Simulation summary

We ran rev-vdW-DF2//r²SCAN+rVV10 on the ligand transfer O* + NbCl5 → O-NbCl4* + Cl*, which hands Cl to a top Al atom (originally bonded to 3 O) on bare amorphous Al₂O₃ surface (1.11 nm² supercell) (remark: not checked against measurements; a higher saddle may lie on the way; a ligand has nearly transferred in the adsorbed state; one patch of a glass that a learned potential made) and found that its E(TS) − E(adsorbed state) is 0.77 eV.
We ran HSE06-D3(BJ)//r²SCAN+rVV10 on the etch step *OH + *OH → *O + H2O(g) (H2O forming from OH and a neighbouring OH; once the site has reacted with 2 HF) on bare monoclinic HfO2(-111) (1.31 nm² cell) (remark: not checked against measurements; a higher saddle may lie on the way; the initial surface may have a lower form; the reference surface relaxed to a lower form; the saddle covers only a later part of the step) and found that its forward activation energy is 1.73 eV.
We ran r²SCAN+rVV10 on the reaction AlCH3(g) + H* → AlH(CH3)* (insertion in a surface bond) at a surface Ga atom on H-covered GaN(0001) (H on three top atoms in four, 1.05 nm² cell) (remark: not checked against measurements; a higher saddle may lie on the way; a lower path may exist) and found that its barrier height referenced to the adsorbed state is 2.63 eV, its ETS relative to separated reactants is -0.39 eV and its barrier for the reverse reaction is 2.14 eV.
We ran RPBE//r²SCAN+rVV10 on the etch step (*Ge)SiBr3 + Br(g) → *Ge• + SiBr4(g) (Br• breaking the last Si-Ge back bond, from the Si side) on Ge(111) with every top Ge atom bearing a single H (1.25 nm² supercell) (remark: r2SCAN+rVV10 missed its lab check on barriers; a barrierless path may exist; its electronic state is in doubt; semilocal DFT tends to lower or remove radicals' barriers; the gas has taken charge in one state, which semilocal DFT tends to put too low) and found that its E(TS) − E(adsorbed state) is 0.24 eV.
We ran rev-vdW-DF2//r²SCAN+rVV10 on the etch step (*Ge)(*Si)Si(OH)2 + H2O(g) + H2O(g) → (*Si)Si(OH)3 + *GeH + H2O(g) (H2O breaking the Si-Ge back bond, with a second H2O as the proton's relay; once the site has reacted with 1 H2O) on (100)-oriented Si₀.₅Ge₀.₅ with a 2×1 surface whose dimer atoms each carry one H (at the Si whose 2.40 Å bond ruptures, initially bound to O at 1.64 and 1.65 Å, Si at 2.36 Å and Ge at 2.40 Å, lateral cell area 1.22 nm²) (remark: r2SCAN+rVV10 missed its lab check on barriers; one random arrangement of the alloy) and found that its E_act (adsorbed reactants → TS) is 1.26 eV, its TS energy relative to isolated reactants is 0.22 eV and its Ea,rev (from adsorbed products) is 1.03 eV.
We ran HSE06-D3(BJ)//r²SCAN+rVV10 with a CCSD(T) cluster correction on the etch step (*O)2Si(OH)2 + H2O(g) + H2O(g) → (*O)Si(OH)3 + *OH + H2O(g) (H2O breaking the Si-O back bond, with a second H2O as the proton's relay; once the site has reacted with 1 H2O) on α-quartz SiO₂(10-10) surface with 7.6 vicinal Si-OH groups per nm² (cell area 1.31 nm²) (remark: r2SCAN+rVV10 missed its lab check on barriers; a higher saddle may lie on the way) and found that its E_act (adsorbed reactants → TS) is 1.94 eV, its TS energy relative to isolated reactants is 0.65 eV and its Ea,rev (from adsorbed products) is 0.76 eV.
We ran rev-vdW-DF2//r²SCAN+rVV10 on the reaction N-Al(NH2)(OiPr)* + NH3 → N-Al(NH2)2* + iPrOH (co-reactant's ligand exchange; following N-H* + AlMe2(OiPr) → N-AlMe(OiPr)* + CH4 and then N-AlMe(OiPr)* + NH3 → N-Al(NH2)(OiPr)* + CH4; the grafted Al is bonded to one N and two NH2 of the surface) on β-Si₃N₄(0001) slab with 6.0 NH₂ and 6.0 NH surface sites per nm² (cell area 1.50 nm²) (remark: r2SCAN+rVV10 missed its lab check on barriers; other bonds change too) and found that its E_act (adsorbed reactants → TS) is 1.56 eV.
When the reaction O-H* + Sn(NMe2)4 → O-Sn(NMe2)3* + HNMe2 (first ligand exchange) on Si(100)-(2×1), with one OH and one H on each dimer, and every OH on the same side of the row (1.18 nm² cell) is calculated with rev-vdW-DF2//r²SCAN+rVV10 (remark: r2SCAN+rVV10 missed its lab check on barriers; a lower path may exist), the barrier height referenced to the adsorbed state is 0.10 eV, the ETS relative to separated reactants is -1.10 eV, the Ea,rev (from adsorbed products) is 0.61 eV and the ΔE‡_overall, largest rise from any state to a subsequent one, desorption step included is 0.47 eV.
We ran HSE06-D3(BJ)//r²SCAN+rVV10 on the ligand transfer F* + Sn(acac)2 → acac* + SnF(acac), which hands acac to a top Sc atom (originally bonded to 5 F) on fivefold site on the (100) surface of ScF₃ (1.62 nm² supercell) (remark: r2SCAN+rVV10 missed its lab check on barriers; a higher saddle may lie on the way; a lower path may exist; the saddle covers only a later part of the step) and found that its reaction barrier with respect to the path's starting point is 0.32 eV and its transition state energy with respect to the separated reactants is -1.50 eV.
We ran rev-vdW-DF2//r²SCAN+rVV10 on the reaction MoOCl4 → MoOCl3* + Cl* (dissociative adsorption) on clean platinum (111) surface (1.07 nm² supercell) (remark: r2SCAN+rVV10 missed its lab check on barriers; a barrierless path may exist; a higher saddle may lie on the way; its electronic state is in doubt; the path was followed in a higher electronic state; the saddle covers only a later part of the step) and found that its barrier height with respect to the start of the path is 0.07 eV, its ETS relative to separated reactants is -1.97 eV and its overall kinetic barrier (largest cumulative energy climb between any state and a later one) is 0.07 eV.
When the reaction CH3(g) + H* → CH4(g) (abstraction by a radical) at a surface C atom on C(110):H diamond (1.07 nm² supercell) is calculated with ωB97M-V//r²SCAN+rVV10 (remark: r2SCAN+rVV10 missed its lab check on barriers), the barrier height referenced to the adsorbed state is 0.55 eV, the ETS relative to separated reactants is 0.40 eV, the Ea,rev (from adsorbed products) is 0.96 eV and the ΔE‡_overall, largest rise from any state to a subsequent one, desorption step included is 0.55 eV.
When the etch step *GaCl2 + Cl2(g) → *GaCl2-Cl + Cl (on 1 As), where Cl is shared with Ga (Cl2 splitting its Cl-Cl bond; once the site has reacted with 2 Cl2) on clean GaAs(110) surface (cell area 1.35 nm²) is calculated with HSE06-D3(BJ)//r²SCAN+rVV10 (remark: not checked against measurements; a barrierless path may exist; a higher saddle may lie on the way; a lower path may exist; the molecule first splits at other atoms; the saddle covers only a later part of the step), the activation barrier with respect to the path's initial configuration is 0.31 eV and the TS energy relative to isolated reactants is -3.06 eV.
We ran r²SCAN+rVV10 on the reaction MeOH → OMe* + H* (dissociative adsorption) on clean TiN(100) (1.16 nm² supercell) (remark: this method missed its lab check on barriers; its electronic state is in doubt) and found that its barrier height referenced to the adsorbed state is 0.37 eV, its ETS relative to separated reactants is -0.47 eV and its barrier for the reverse reaction is 0.33 eV.
When the reaction PH3(g) → PH2* + H* (dissociative adsorption; PH2 goes to the Ga atom and H to the P atom) at two bonded surface atoms (bare Ga and bare P) on clean GaAs (110) (1.35 nm² supercell) is calculated with HSE06-D3(BJ)//r²SCAN+rVV10 (remark: r2SCAN+rVV10 missed its lab check on barriers), the barrier height referenced to the adsorbed state is 1.26 eV, the ETS relative to separated reactants is 0.28 eV and the barrier for the reverse reaction is 1.34 eV.
We ran r²SCAN on r²SCAN+rVV10 geometries on the reaction Si-O + NH3 → Si-NH2 + H-O of one molecule with one Si-O bond in BSG dielectric containing four boron atoms per 15 silicon atoms (represented by Si₃₀B₈O₇₂) (one typical bond, r = 1.61 Å, θ(Si–O–Si) = 153°, nearest neighbors of attacked Si: 4 O, of leaving O: 2 Si) (remark: barely checked against measurements; the glass is a bond-switching model; other bonds change too; probably about 0.2 eV too low, to judge by coupled cluster on molecules; includes the molecule's move from another atom, where it may react more easily) and found that its E_act with respect to the molecule's most favorable state next to the bond is 2.28 eV.
We ran r²SCAN on r²SCAN+rVV10 geometries on the reaction Al-N + H2 → Al-H + H-N of one molecule with one Al-N bond in amorphous phase of Al₃O₃N (for the bond with the lowest-lying transition state identified) (remark: barely checked against measurements; a learned potential made the glass; probably about 0.2 eV too low, to judge by coupled cluster on molecules; the search is unsure in glasses with a metal) and found that its E_act with respect to the molecule's most favorable state next to the bond is 0.56 eV.
When the etch step *ZrBr + HBr(g) → *ZrBr-Br + H (on 1 O), where Br is shared with Zr (HBr splitting its H-Br bond; once the site has reacted with 1 HBr) on clean monoclinic ZrO₂(001) surface (cell area 1.07 nm²) is calculated with RPBE//r²SCAN+rVV10 (remark: not checked against measurements; a lower path may exist; the saddle may be that of another motion; the surface is metastable, as it has a lower form), the E_act (adsorbed reactants → TS) is 0.06 eV, the TS energy relative to isolated reactants is 0.18 eV, the reverse activation barrier is 0.47 eV and the Ea,overall (largest value of later-state energy minus earlier-state energy) is 0.18 eV.
When the ligand transfer F* + TiCl4 → Cl* + TiFCl3, which hands Cl to a top Al atom (originally bonded to 5 F) on amorphous-phase AlF₃ (1.39 nm² supercell) is calculated with ωB97M-V//r²SCAN+rVV10 (remark: r2SCAN+rVV10 missed its lab check on barriers; a lower path may exist; one site of one small amorphous model; the barrier may be largely the molecule's release from another site), the E(TS) − E(adsorbed state) is 0.70 eV, the transition state energy with respect to the separated reactants is -0.10 eV, the reverse activation barrier relative to the adsorbed products is 0.88 eV and the max_(i<j) (Ej − Ei) along the reaction path, including desorption is 1.04 eV.
We ran r²SCAN+rVV10 on the reaction O-SnMe(NMe2)2* + H2O → O-SnMe(NMe2)(OH)* + HNMe2 (co-reactant's ligand exchange; following O-H* + SnMe(NMe2)3 → O-SnMe(NMe2)2* + HNMe2; the grafted Sn is bonded to one O and one OH of the surface) on hydroxyl-covered β-Ga₂O₃(010) surface bearing 5.8 terminal and 5.8 bridging OH groups nm⁻² (1.37 nm² supercell) (remark: this method missed its lab check on barriers; a higher saddle may lie on the way; the barrier may be largely the molecule's release from another site) and found that its barrier height referenced to the adsorbed state is 0.86 eV, its ETS relative to separated reactants is -0.02 eV and its Ea,rev (from adsorbed products) is 0.69 eV.
We ran rev-vdW-DF2 on r²SCAN+rVV10 geometries on the reaction Si-O + NH3 → Si-NH2 + H-O of one molecule with one Si-O bond in amorphous ZrSiO4 (at one 1.64 Å bond picked as typical, with the attacked Si bonded to 4 O, and the leaving O to 1 Si and 2 Zr at angles of 113° and 132° to the bond) (remark: barely checked against measurements; a learned potential made the glass; other bonds change too; probably about 0.2 eV too low, to judge by coupled cluster on molecules; the search is unsure in glasses with a metal; includes the molecule's move from another atom, where it may react more easily) and found that its E_act with respect to the molecule's most favorable state next to the bond is 3.18 eV.
We ran RPBE//r²SCAN+rVV10 on the ligand transfer F* + BF2Cl → Cl* + BF3, which hands Cl to a top Li atom (originally bonded to 5 F) on LiF(100) (1.18 nm² supercell) (remark: r2SCAN+rVV10 missed its lab check on barriers; a lower path may exist; the saddle may be that of another motion) and found that its E(TS) − E(adsorbed state) is 1.41 eV, its transition state energy with respect to the separated reactants is 1.29 eV and its reverse activation barrier relative to the adsorbed products is 0.40 eV.
We ran ωB97M-V//r²SCAN+rVV10 on the etch step COF2(g) → COF (on 1 S) + F (on 1 Zn) (COF2 breaking its C-F bond) on clean zincblende ZnS(110) (1.22 nm² supercell) (remark: not checked against measurements; a lower path may exist) and found that its E(TS) − E(adsorbed state) is 1.19 eV, its transition state energy with respect to the separated reactants is 0.63 eV, its reverse activation barrier, Ea,rev is 0.57 eV and its overall barrier height, max(Ej − Ei) for state j after state i is 1.19 eV.
When the reaction Mg(C5H5)2(g) + H* → MgC5H5* + C5H6(g) (exchange with a surface group; the molecule's C atom bonds to the surface group's H atom, and the rest of the molecule stays on the surface) at a surface N atom on Al₀.₂₅Ga₀.₇₅N(000-1) with adsorbed H (0.75 ML H coverage, 1.04 nm² surface cell) is calculated with RPBE//r²SCAN+rVV10 (remark: not checked against measurements; crowded by its periodic images; one random arrangement of the alloy), the highest minimum-to-saddle barrier is 1.55 eV.
When the reaction AsH3(g) → AsH2* + H* (dissociative adsorption; AsH2 goes to the Al atom and H to the N atom) at two bonded surface atoms (bare Al and bare N) on clean AlN(11-20) (1.07 nm² cell) is calculated with r²SCAN+rVV10 (remark: this method missed its lab check on barriers; a higher saddle may lie on the way), the E_act (adsorbed reactants → TS) is 0.97 eV, the TS energy relative to isolated reactants is 0.07 eV and the activation energy of the backward reaction is 1.57 eV.